Within HSE06 hybrid DFT, NiGe (space group Pmmn) is found to have a density of states within about 0.2 eV of the Fermi energy of 0.232 states/eV per atom and an average Fermi velocity of 7.972 10⁵ m/s.

Within M06-SX, MgBaSi (space group P4/nmm) is found to have a density of states within about 0.2 eV of the Fermi energy of 0.461 states/eV per atom.